F-substituted H:Si(100)-(2×1) (5.1 F/nm² replacing H, originally one H per dimer atom), recoil ejection of SiF from the surface, SiF group with 3 Si–Si bonds to the solid and its Si at 1.52 Å below the outermost atom, launched as a whole with 8.61 eV along the outward normal, 1.18 nm² surface cell, T = 0 K, single trajectory / r2SCAN molecular dynamics / atomic-sphere magnetic moment of the SiF group at t = 100.3 fs: 0.12 μB / atomic-sphere magnetic moment of the SiF group at t = 125.8 fs: 0.21 μB